Simulation summary

α-Ti2O3, +1% biaxial strain in the (10-10) plane, other dimensions held by DFT-LDA (remark: doubtful) -> DOS within ~0.2 eV of EF 0.412 states/eV per atom
V4GeSn3 (space group Cm, no. 8) by WC -> DOS within ~0.2 eV of EF 0.926 states/eV per atom
Pt3Zn3Sn2 (space group Pmm2, no. 25) by DFT (PBEsol) -> DOS within ~0.2 eV of EF 0.297 states/eV per atom
TaW3Si3Ge (space group Pmm2, no. 25) by DFT-LDA -> DOS within ~0.2 eV of EF 0.520 states/eV per atom
PtPdSnSi (space group Pmc21), on the lattice of PtPdGeSi by DFT (PBE) -> DOS within ~0.2 eV of EF 0.204 states/eV per atom
HfTiN2 (space group P4/mmm, no. 123) by r2SCAN meta-GGA -> DOS within ~0.2 eV of EF 0.400 states/eV per atom, mean Fermi velocity ⟨vF⟩ 7.549 10⁵ m/s
MnP-type FeAs (space group Pnma) by DFT-LDA (remark: doubtful) -> DOS within ~0.2 eV of EF 0.484 states/eV per atom
Ca2TiCrO6 (space group P4/mmm) by DFT (PBEsol) -> DOS within ~0.2 eV of EF 0.304 states/eV per atom, spin polarization near the Fermi level 98.04 %, maximum local spin moment 1.732 Bohr magnetons
Hf2ZrSe3Te3 (space group P3m1, no. 156) by LDA+SOC -> DOS within ~0.2 eV of EF 0.266 states/eV per atom
WMoN2 (space group P63/mmc), +1.6% biaxial strain in the (0001) plane, other dimensions held by DFT (PBEsol) -> DOS within ~0.2 eV of EF 0.365 states/eV per atom, ΔE vs. the undeformed cell 13.57 meV atom⁻¹, average in-plane normal stress (+ tensile, − compressive) 13.33 GPa
CuAuGe2 (space group Pmn21, no. 31) by DFT (PBE) -> DOS within ~0.2 eV of EF 0.356 states/eV per atom
Ni5Ga3 (space group Cmmm) by DFT (PBE) -> DOS within ~0.2 eV of EF 0.467 states/eV per atom